Compound & Symmetry & Case & Method & Remark & Total magnetic moment per atom [μB per atom] & measured \\
\hline
HoGa2 intermetallic & Fd-3m, No. 227 & lattice fixed to that of HoAl2 & PBEsol+SOC & - & 1.16 & - \\
MoP2 & Pa-3 & - & PBEsol+SOC & - & 0.67 & - \\
CoPd3Ge2 & P3m1 & - & DFT (PBEsol) & - & 0.12 & - \\
CoN2 (cobalt nitride) & Pnnm, No. 58 & - & r2SCAN+SOC & - & 0.19 & - \\
FeCdIn5 intermetallic & Ama2, No. 40 & - & DFT (PBEsol) & - & 0.24 & - \\
CuO7S2 & P-1, No. 2 & lattice fixed to that of CdS2O7 & vdW-DF2 & - & 0.10 & - \\
PbCrF6 (lead chromium fluoride) & R-3m, No. 166 & lattice fixed to that of PbRhF6 & DFT (r2SCAN) & - & 0.25 & - \\
Cs2IrF6 (cesium iridium fluoride) & Fm-3m, No. 225 & ε_biax = +3% in the (111) plane & TM & - & 0.11 & - \\
MnPtZn2 & I4/mmm & at 3 GPa & PBEsol+SOC & - & 0.92 & - \\
Ba3Cl2O5Tb2 & I4/mmm, No. 139 & under biaxial strain of +2.4% in the (110) plane, other dimensions fixed & HSEsol & - & 1.00 & - \\
MgV2O4 & I41/amd & at 5 GPa & CAM-B3LYP & - & 0.00 & - \\
MoPt3 & Pm-3m & - & hybrid DFT (HSE06) & - & 0.56 & - \\
CrPt5P (chromium platinum phosphide) & P4/mmm, No. 123 & - & DFT (r2SCAN) & - & 0.48 & - \\
UCo5Si3 (uranium cobalt silicide) & P4/mmm, No. 123 & ε_biax = +0.75% in the (001) plane & r2SCAN-L & - & 0.76 & - \\
VTiNbS6 (vanadium titanium niobium sulfide) & Cm, No. 8 & -1.5% axial strain in the [010] direction & DFT-LDA & - & 0.00 & - \\
TiNbAu8Ag2 intermetallic & P4/mmm, No. 123 & - & DFT (r2SCAN) & - & 0.09 & - \\
VAu4 intermetallic & C2/m, No. 12 & under biaxial strain of -2.4% in the (001) plane, other dimensions fixed & DFT (r2SCAN) & - & 0.00 & unstrained VAu4 (Ni4Mo type, I4/m): saturation moment per atom = 0.184 μB \\
TiMnPd6 intermetallic & P4/mmm, No. 123 & - & DFT (PBEsol) & - & 0.53 & - \\
DyPd2Pb & Fm-3m & - & DFT-LDA & - & 1.32 & - \\
RuCu4Ag4 intermetallic & I4/mmm, No. 139 & - & DFT (r2SCAN) & - & 0.17 & - \\
Fe5GaGeMn & Amm2, No. 38 & +1% axial strain in the [010] direction & DFT (PBEsol) & - & 1.42 & - \\
ordered Cs1.5Rb0.5IrClBr5 & Pmm2, No. 25 & pressure: 8 GPa & DFT (PBEsol) & doubtful: the smearing may have much effect on the result & 0.04 & - \\
BaYMn4P4 (barium yttrium manganese phosphide) & P4/mmm, No. 123 & pressure: 6 GPa & hybrid DFT (HSE06) & - & 1.58 & - \\
CrAs2 & Pnnm & spins up-up-down-down & vdW-DF-cx & - & 0.00 & - \\
MnPS3 & C2/m, No. 12 & - & r2SCAN+rVV10 & - & 0.00 & - \\
HfCo2Ga & Pm-3m & - & SCAN+rVV10 & - & 0.38 & HfCo2Ga (Fm-3m): saturation moment per atom = 0.135 μB (at 4.2 or 5 K) \\
W2Fe3P (tungsten iron phosphide) & P63/mmc, No. 194 & - & GAM & - & 1.11 & - \\
Mg2MoInO6 (magnesium molybdenum indium oxide) & R3, No. 146 & ε_biax = +2% in the (0001) plane & DFT (PBEsol) & - & 0.10 & - \\
MnRh2Al4 intermetallic & P4/mmm, No. 123 & lattice fixed to that of MnRh2Cd4 & vdW-DF2 & - & 0.00 & - \\
Cr3WTi2C6 (chromium tungsten titanium carbide) & C2/m, No. 12 & -1.5% axial strain in the [010] direction & DFT (r2SCAN) & - & 0.52 & - \\
CoCuO4 & Cmmm & on the lattice of IrCuO4 & DFT (PBEsol) & - & 0.41 & - \\
Fe5PtNi2 intermetallic & I4/mmm, No. 139 & - & DFT (PBEsol) & - & 1.83 & - \\